DFT results

compound & symmetry & theory & remark & result \\
\hline
TmNd$_2$K$_3$Se$_6$ & C2/m & HSE06 & 4f levels left out & calculated direct band gap 3.12 eV \\
strontium gadolinium antimonide (Sr$_3$GdSb$_3$) & Cc, monoclinic & HSE06 & - & calculated direct band gap 1.26 eV; calculated E$_g$^SOC 0.88 eV \\
ScUO4 & P21/c & HSE06 & - & calculated direct band gap 3.60 eV \\
rubidium potassium yttrium fluoride (Rb$_2$KYF$_6$) & P2$_1$/c, monoclinic & HSE06 & - & calculated direct band gap 8.68 eV; calculated E$_g$^SOC 8.64 eV \\